First-principles data

1. amorphous In-Ga oxide (In:Ga = 3:1), Ga atom (bonded to 4 O; 3.96 Å from the defect) at interstitial H (charge +1; as a hydroxyl; nearest metals Ga at 2.2 Å, In at 2.6 Å, In at 2.6 Å, In at 2.7 Å and In at 2.7 Å): DFT-r2SCAN (remark: not checked against measurements; a learned potential made the glass; without the cell's charged background, about 0.2 eV higher per unit of positive charge; with the core hole its sign may differ) initial-state Ga 1s core-level shift (CLS) from the mean Ga binding energy in the defect-free film -0.48 eV, Ga 1s BE shift (initial state only, same atom, defective minus pristine) 0.11 eV
2. amorphous In-Ga-Zn oxide (In:Ga:Zn = 3:2:1), Ga atom (neighbours O at 1.80, 1.82, 1.88 and 1.95 Å; nearest metal In at 2.98 Å; 2.46 Å from the defect) at interstitial H (charge +1; as a hydroxyl; nearest metals Ga at 2.5 Å, In at 2.6 Å, In at 2.7 Å, In at 2.8 Å and In at 2.8 Å): DFT-r2SCAN (remark: not checked against measurements; a learned potential made the glass; without the cell's charged background, about 0.2 eV higher per unit of positive charge; with the core hole its sign may differ) initial-state Ga 1s core-level shift (CLS) from the mean Ga binding energy in the defect-free film 0.37 eV, Ga 1s BE shift (initial state only, same atom, defective minus pristine) 0.50 eV
3. amorphous InGaO_x (In/Ga = 1/5), Ga atom (bonded to 4 O; 3.94 Å from the defect) at an O vacancy holding two H (charge +2; as one H on metal and a hydroxyl; the missing O was bonded to 3 Ga; nearest metals Ga at 1.9 Å, Ga at 1.9 Å, Ga at 3.1 Å, Ga at 3.8 Å and Ga at 3.9 Å): DFT-r2SCAN (remark: not checked against measurements; a learned potential made the glass; without the cell's charged background, about 0.2 eV higher per unit of positive charge; with the core hole its sign may differ) initial-state Ga 1s core-level shift (CLS) from the mean Ga binding energy in the defect-free film -0.28 eV, Ga 1s BE shift (initial state only, same atom, defective minus pristine) 0.02 eV
4. amorphous GaZnO_x (Ga/Zn = 1/1), Ga atom (bonded to 4 O; 3.04 Å from the defect) at an O vacancy holding one H (charge +1; as H on metal; the missing O was bonded to 1 Ga and 2 Zn; nearest metals Zn at 1.7 Å, Zn at 2.0 Å, Ga at 2.9 Å, Ga at 3.0 Å and Ga at 3.4 Å): DFT-r2SCAN (remark: not checked against measurements; a learned potential made the glass; without the cell's charged background, about 0.2 eV higher per unit of positive charge; with the core hole its sign may differ) initial-state Ga 1s core-level shift (CLS) from the mean Ga binding energy in the defect-free film 0.56 eV, Ga 1s BE shift (initial state only, same atom, defective minus pristine) 0.12 eV
5. amorphous InGaZnO4 quenched at 270 K/ps, Ga atom (bonded to 5 O; 3.44 Å from the defect) at an O vacancy with one H 2.3 Å away (charge -1; as H on metal; the missing O was bonded to 2 In and 2 Zn; the metals nearest to the vacant site are Zn at 1.6 Å, In at 1.8 Å, Zn at 1.9 Å, In at 2.3 Å and Ga at 3.4 Å): DFT-r2SCAN (remark: not checked against measurements; a learned potential made the glass; it may ionize in a larger cell; metals trap two of the electrons, and in HSE06 such forms are almost never as stable as charge +1; without the cell's charged background, about 0.2 eV higher per unit of positive charge; with the core hole its sign may differ) initial-state Ga 1s core-level shift (CLS) from the mean Ga binding energy in the defect-free film -0.22 eV, Ga 1s BE shift (initial state only, same atom, defective minus pristine) 0.05 eV
6. amorphous GaZnO_x (Ga/Zn = 5/1), Ga atom (bonded to 4 O; to 5 O without the defect; 2.43 Å from the defect) at an O vacancy (charge +2; the missing O was bonded to 3 Ga; nearest metals Ga at 1.7 Å, Ga at 2.4 Å, Ga at 2.7 Å, Ga at 2.9 Å and Ga at 3.2 Å): DFT-r2SCAN (remark: not checked against measurements; a learned potential made the glass; without the cell's charged background, about 0.2 eV higher per unit of positive charge; with the core hole its sign may differ) initial-state Ga 1s core-level shift (CLS) from the mean Ga binding energy in the defect-free film 0.22 eV, Ga 1s BE shift (initial state only, same atom, defective minus pristine) 0.36 eV
7. Ga2O3 (amorphous), Ga atom (bonded to 5 O; 3.28 Å from the defect) at an O vacancy holding one H (charge -1; as H on metal; the missing O was bonded to 3 Ga; nearest metals Ga at 1.7 Å, Ga at 1.7 Å, Ga at 2.0 Å, Ga at 3.3 Å and Ga at 3.3 Å): DFT-r2SCAN (remark: not checked against measurements; a learned potential made the glass; metals trap two of the electrons; without the cell's charged background, about 0.2 eV higher per unit of positive charge; with the core hole its sign may differ) initial-state Ga 1s core-level shift (CLS) from the mean Ga binding energy in the defect-free film 0.03 eV, Ga 1s BE shift (initial state only, same atom, defective minus pristine) 0.01 eV
8. amorphous Ga-Zn oxide (Ga:Zn = 2:1), Ga atom (bonded to 4 O; 3.34 Å from the defect) at an O vacancy holding two H (charge 0; as two H on metals; the missing O was bonded to 2 Ga and 2 Zn; nearest metals Zn at 1.7 Å, Ga at 2.0 Å, Ga at 2.2 Å, Zn at 2.4 Å and Zn at 3.5 Å): DFT-r2SCAN (remark: not checked against measurements; a learned potential made the glass; with the core hole its sign may differ) initial-state Ga 1s core-level shift (CLS) from the mean Ga binding energy in the defect-free film 0.80 eV, Ga 1s BE shift (initial state only, same atom, defective minus pristine) 0.03 eV
9. amorphous indium gallium zinc oxide with an atomic ratio of In:Ga:Zn = 1:2:1, Ga atom (bonded to 4 O; to 5 O without the defect; 2.28 Å from the defect) at an O vacancy (charge 0; the missing O was bonded to 2 Ga and 1 Zn; nearest metals Zn at 1.6 Å, Ga at 1.7 Å, Ga at 2.3 Å, Ga at 2.8 Å and Zn at 3.7 Å): DFT-r2SCAN (remark: not checked against measurements; a learned potential made the glass; with the core hole its sign may differ) initial-state Ga 1s core-level shift (CLS) from the mean Ga binding energy in the defect-free film 0.24 eV, Ga 1s BE shift (initial state only, same atom, defective minus pristine) 0.17 eV
10. amorphous indium gallium zinc oxide with an atomic ratio of In:Ga:Zn = 2:1:2, Ga atom (bonded to 4 O; 3.67 Å from the defect) at an O vacancy (charge 0; the missing O was bonded to 1 In, 1 Ga and 1 Zn; nearest metals Ga at 1.7 Å, Zn at 1.8 Å, Zn at 2.6 Å, In at 2.9 Å and Ga at 3.7 Å): DFT-r2SCAN (remark: not checked against measurements; a learned potential made the glass; with the core hole its sign may differ) initial-state Ga 1s core-level shift (CLS) from the mean Ga binding energy in the defect-free film 0.02 eV, Ga 1s BE shift (initial state only, same atom, defective minus pristine) -0.07 eV
11. amorphous indium gallium zinc oxide with an atomic ratio of In:Ga:Zn = 2:3:1, Ga atom (bonded to 4 O; 3.59 Å from the defect) at an O vacancy holding one H (charge -1; as H on metal; the missing O was bonded to 2 In and 2 Ga; nearest metals In at 1.6 Å, In at 2.1 Å, Ga at 2.2 Å, Ga at 2.3 Å and Zn at 3.4 Å): DFT-r2SCAN (remark: not checked against measurements; a learned potential made the glass; metals trap two of the electrons, and in HSE06 such forms are almost never as stable as charge +1; without the cell's charged background, about 0.2 eV higher per unit of positive charge; with the core hole its sign may differ) initial-state Ga 1s core-level shift (CLS) from the mean Ga binding energy in the defect-free film 0.29 eV, Ga 1s BE shift (initial state only, same atom, defective minus pristine) -0.05 eV
12. amorphous indium gallium zinc oxide with an atomic ratio of In:Ga:Zn = 1:4:1, Ga atom (bonded to 5 O; 3.34 Å from the defect) at an O vacancy holding one H (charge -1; as H on metal; the missing O was bonded to 1 In and 2 Ga; nearest metals In at 1.8 Å, Ga at 1.8 Å, Ga at 2.4 Å, Ga at 3.2 Å and Ga at 3.3 Å): DFT-r2SCAN (remark: not checked against measurements; a learned potential made the glass; metals trap two of the electrons, and in HSE06 such forms are almost never as stable as charge +1; without the cell's charged background, about 0.2 eV higher per unit of positive charge; with the core hole its sign may differ) initial-state Ga 1s core-level shift (CLS) from the mean Ga binding energy in the defect-free film -0.48 eV, Ga 1s BE shift (initial state only, same atom, defective minus pristine) -0.01 eV
13. amorphous InGaO_x (In/Ga = 1/2), Ga atom (bonded to 4 O; 3.93 Å from the defect) at an O vacancy holding one H (charge -1; as H on metal; the missing O was bonded to 2 In and 2 Ga; nearest metals In at 1.8 Å, Ga at 2.0 Å, In at 2.1 Å, Ga at 2.5 Å and Ga at 3.7 Å): DFT-r2SCAN (remark: not checked against measurements; a learned potential made the glass; metals trap two of the electrons, and in HSE06 such forms are almost never as stable as charge +1; without the cell's charged background, about 0.2 eV higher per unit of positive charge; with the core hole its sign may differ) initial-state Ga 1s core-level shift (CLS) from the mean Ga binding energy in the defect-free film -0.07 eV, Ga 1s BE shift (initial state only, same atom, defective minus pristine) 0.11 eV
14. amorphous Ga-Zn oxide (Ga:Zn = 1:2), Ga atom (bonded to 4 O; 1.76 Å from the defect) at an O vacancy (charge +2; the missing O was bonded to 1 Ga and 3 Zn; nearest metals Ga at 1.8 Å, Zn at 2.2 Å, Zn at 2.3 Å, Zn at 2.3 Å and Zn at 3.1 Å): DFT-r2SCAN (remark: not checked against measurements; a learned potential made the glass; without the cell's charged background, about 0.2 eV higher per unit of positive charge; with the core hole its sign may differ) initial-state Ga 1s core-level shift (CLS) from the mean Ga binding energy in the defect-free film -0.02 eV, Ga 1s BE shift (initial state only, same atom, defective minus pristine) 0.65 eV
15. amorphous indium gallium zinc oxide with an atomic ratio of In:Ga:Zn = 2:1:3, Ga atom (bonded to 5 O; 2.69 Å from the defect) at an O vacancy holding one H (charge +1; as H on metal; the missing O was bonded to 3 In; nearest metals In at 2.1 Å, In at 2.2 Å, In at 2.6 Å, Ga at 2.7 Å and Ga at 3.2 Å): DFT-r2SCAN (remark: not checked against measurements; a learned potential made the glass; without the cell's charged background, about 0.2 eV higher per unit of positive charge; with the core hole its sign may differ) initial-state Ga 1s core-level shift (CLS) from the mean Ga binding energy in the defect-free film -0.08 eV, Ga 1s BE shift (initial state only, same atom, defective minus pristine) 0.12 eV
16. amorphous InGaO_x (In/Ga = 1/1), Ga atom (bonded to 5 O; 3.86 Å from the defect) at interstitial H (charge -1; as H on metal; nearest metals In at 1.8 Å, In at 2.1 Å, Ga at 2.7 Å, In at 3.2 Å and Ga at 3.4 Å): DFT-r2SCAN (remark: not checked against measurements; a learned potential made the glass; usually not the lowest form at this charge; includes a lasting rearrangement of the glass; without the cell's charged background, about 0.2 eV higher per unit of positive charge; with the core hole its sign may differ) initial-state Ga 1s core-level shift (CLS) from the mean Ga binding energy in the defect-free film 0.44 eV, Ga 1s BE shift (initial state only, same atom, defective minus pristine) 0.30 eV